- LiPd2Cu in P4/mmm, no. 123: r²SCAN ρ(300 K) 3.9 μΩ·cm
- MgAgCd in I4mm, no. 107: GGA-PBEsol magnetic moment per atom 0.00 μB/atom
- SrCd2P2 in P-3m1, no. 164: a calculation of masses (PBEsol's bands fitted to HSE06's, without spin-orbit coupling) assured electron density-of-states effective mass (HSE06) 0.13 m0, limited electron density-of-states effective mass (HSE06) 0.13 m0
- NaSbS2 in Pm: optB86b-vdW density 3.64 g cm⁻³; vs experiment: NaSbS2 (β, NaCl type, high-temperature modification, Fm-3m): density = 3.54 g/cm³ (directly measured, not X-ray density)
- β-SnWO4: r²SCAN ε_inf 4.25
- PbTe in P6_3/mmc, no. 194: r2SCAN+rVV10 density 8.07 g cm⁻³, decomposition energy (negative if stable) 21 meV/atom, crystal binding energy relative to isolated atoms 3.27 eV/atom; vs experiment: PbTe (Fm-3m): cohesive energy = 465 kJ/mol (heats of formation); PbTe (altaite, Fm-3m): density = 8.16 g/cm³ (293 K)
- PbBi2O4 in Cmc2_1, no. 36: r2SCAN+rVV10 magnetic moment per atom 0.00 μB/atom
- Ti3In4 in I4/mmm, no. 139: r²SCAN formation energy -0.17 eV/atom
- Ca2PdIn in P4/mmm, no. 123: r²SCAN formation energy -0.60 eV/atom
- As8O11 in P1, no. 1: r²SCAN volume 16.7 A^3/atom
- gamma-InSe: r2SCAN+rVV10 magnetic moment per atom 0.00 μB/atom
- KNaBe2Sb2 in P-6m2, temperature: 300, grain: 50: r²SCAN highest principal lattice thermal conductivity (LTC) at room temperature from an r2SCAN phonon BTE calculation 7.78 W/mK, average lattice thermal conductivity κL at room temperature without isotope scattering (Boltzmann transport equation, r2SCAN) 5.57 W/mK, Γ_4ph/Γ_total of heat-carrying phonons at room temperature (r2SCAN, BTE) 27 %, phonon mean free path at 50% cumulative lattice thermal conductivity at room temperature (BTE, r2SCAN) 25.6 nm, r2SCAN lattice thermal conductivity for 50 nm grains normalized to the bulk value at room temperature 58 %